When near-interfacial V_O defect with one S atom added, a-Al2O3 on a-InGaZn4O7 (0.2 Å from interface 1 on the amorphous Al2O3 side) is calculated with HISS (remark: one site in one model; a metastable level in HSE06; the glass itself may hold the carrier; includes a wider rearrangement of the stack; the same calculation in HSE06 missed its lab check), the E(+4/+3) − E_V, with E_V of amorphous InGaZn4O7 is 2.79 eV and the E(+3/+2) − E_V, with E_V of amorphous InGaZn4O7 is 0.50 eV.
We ran DFT-r2SCAN on O vacancy in the vicinity of the a-InGaZn4O7/a-HfO2 interface (site with 1 Ga and 3 Zn neighbors in amorphous InGaZn4O7, 2.7 Å away from interface 1) (remark: one site in one model; one charge is only metastable; the glass itself may hold the carrier; includes a wider rearrangement of the stack; not converged with the cell's size; a lower structure may be missing; the same calculation in HSE06 missed its lab check) and found that its E(+2/0) − E_V, with E_V of amorphous InGaZn4O7 is 1.92 eV.